Simulation summary

formula, case, theory, remark, "change in apparent activation energy relative to the clean surface, both measured from the gas phase [eV]"
the reaction RhCl(PF3)2* → Rh(PF3)2* + Cl* on Rh(111) precovered with 11.4 Al per nm², 1.57 nm² cell, RPBE//rev-vdW-DF2, "the surface itself rearranges; counts from the reactant's rearranged layer; the top may be too high, as its layer is in a higher form than the reactant's; the search may have missed a lower arrangement of the layer; the clean surface's value is doubtful; the top lies below the separated reactants or products", -1.67
surface reaction Al(CH3)3I_ad → Al(CH3)3_ad + I_ad on Al-terminated Al3Ta(110) in the presence of 8.6 coadsorbed C per nm², 1.4 nm² cell, RPBE//rev-vdW-DF2, the layer has a lower arrangement that the search missed; the surface itself rearranges; counts from the reactant's rearranged layer; may include a further rebuilding of the surface; the saddle is mainly another motion than the bond's breaking; the clean surface's value is doubtful, -0.68
the reaction Mo(acac)3* + O* → Mo(CH3C(O)CC(CH3)O)(acac)2* + OH* on Mo(110) precovered with 6.8 O per nm², "1.75 nm² cell, acac: acetylacetonate", optB88-vdW//rev-vdW-DF2, "the same calculation in rev-vdW-DF2 missed its lab check on clean surfaces' barriers; close to its periodic image, so may depend on the cell's size; the clean surface's cell may differ in width", 2.40
reaction Co(acac)2* → Co(CH3C(O)CHC(CH2)O)(acac)* + H* on Si-terminated CoSi2(111) precovered with 5.4 Cl per nm², "1.49 nm² cell, acac: acetylacetonate", RPBE//rev-vdW-DF2, it binds differently on the clean surface, 0.28
the reaction Pt(CH3)3(Cp)* → Pt(CH3)3* + (Cp)* on Si-terminated PtSi(011) (axes b < a < c) precovered with 17.7 Pt per nm², 1.58 nm² cell, optB88-vdW//rev-vdW-DF2, "the same calculation in rev-vdW-DF2 missed its lab check on clean surfaces' barriers; the barrier may be far too high, as the path may not begin at the reactant's lowest pose; the surface itself rearranges; the clean surface's value is doubtful; it binds differently on the clean surface", -1.37
surface reaction Ru(acac)2(CO)2* -> Ru(CH3C(O)CHC(CH2)O)(acac)(CO)2* + H* on the (0001) surface of Ru precovered with 5.7 NH per nm², "1.59 nm² cell, acac: acetylacetonate", RPBE//rev-vdW-DF2, -, 0.90
surface reaction MoCl5_ad → MoCl4_ad + Cl_ad on Si-terminated Mo3Si(110) in the presence of 17.7 coadsorbed Mo per nm², 1.35 nm² cell, rev-vdW-DF2, this method missed its lab check on clean surfaces' barriers; a reactant or product has no intact minimum; the clean surface's value is doubtful; further bonds break past the saddle, -4.53
the reaction AlH(CH3)2* → Al(CH3)2* + H* on Al-terminated RuAl(100) precovered with 1.9 chd per nm², "1.61 nm² cell, chd: 1,3-cyclohexadiene", rev-vdW-DF2, this method missed its lab check on clean surfaces' barriers; the program warned about an electronic state; the clean surface's cell may differ in width, -0.11
dissociation of adsorbed SiH3Cl into adsorbed SiH2Cl and H on CO-precovered Co/Si-terminated CoSi(100) (3.4 CO/nm²), 1.17 nm² cell, RPBE//rev-vdW-DF2, the clean surface's value is doubtful, -0.05
HCOOH* → HCO* + OH* over Ir(111) precovered with acetylacetonate at 1.9 nm⁻², "1.61 nm² cell, acac: acetylacetonate", optB88-vdW//rev-vdW-DF2, the same calculation in rev-vdW-DF2 missed its lab check on clean surfaces' barriers; the clean surface's cell may differ in width, -0.16
the reaction Al(CH3)3* → Al(CH3)2* + CH3* on Al/Ni-terminated NiAl(110) precovered with 2.4 dmap per nm², "1.64 nm² cell, dmap: 1-dimethylamino-2-propoxide", rev-vdW-DF2, this method missed its lab check on clean surfaces' barriers; the layer has a lower arrangement that the search missed; the saddle has no imaginary mode on a rigid slab; it binds differently on the clean surface; the clean surface's cell may differ in width, 0.65
reaction Rh(CH2CHCH2)(CO)2* → Rh(CO)2* + CH2CHCH2* on Si-terminated MnP-type RhSi(011) (axes b < a < c) precovered with 7.6 I per nm², 1.58 nm² cell, RPBE//rev-vdW-DF2, "the surface itself rearranges; the layer rearranges into a higher form than its reference, and a lower one may exist; only an estimate, as no saddle converged; it binds differently on the clean surface", 5.63